Simulation summary

orthorhombic Co₃Ru₅MoNb₃ (#25); MACE-MPA-0 (machine-learned potential); VRH shear modulus G 75.43 GPa; Young's modulus (Voigt–Reuss–Hill average) 203.7 GPa; Poisson's ratio from the Hill-averaged bulk and shear moduli 0.350; longitudinal wave velocity of the polycrystalline aggregate 5.648 km s⁻¹; aggregate shear-wave velocity V_S 2.714 km s⁻¹; Θ_D (elastic) 374.5 K
rhombohedral Cr₂YLaO₆ (#146); r²SCAN+rVV10; reciprocal of the direction-averaged inverse hole effective mass 4.029 mₑ; largest atomic spin magnetic moment 2.761 μB